With r²SCAN, we obtain for a P<sub>N</sub> center in β-Si<sub>3</sub>N<sub>4</sub> (charge state 0, at the N site coordinated by 3 Si at 1.73–1.74 Å) (remark: such values missed their lab check) an average initial-state N 1s core-level shift (CLS, binding-energy scale) from pristine bulk for 2 atoms in the shell 2.8 Å from the defect center, lower in value of the shell's 2 environments of -0.21 eV, an initial-state N 1s core-level binding energy shift relative to the pristine crystal, averaged over 2 atoms at 2.8 Å from the defect center (higher value of 2 inequivalent site types at that distance) of -0.05 eV, an initial-state contribution to the N 1s XPS binding-energy shift from the pristine crystal, averaged over 2 atoms 3.1 Å from the defect centre of 0.06 eV, an initial-state N 1s core-level binding energy shift relative to the pristine crystal for an atom 3.3 Å from the defect center of 0.10 eV, an initial-state contribution to the N 1s XPS binding-energy shift from the pristine crystal, averaged over 2 atoms 3.4 Å from the defect centre of 0.13 eV and an initial-state N 1s core-level binding energy shift relative to the pristine crystal for an atom 4.8 Å from the defect center of 0.27 eV.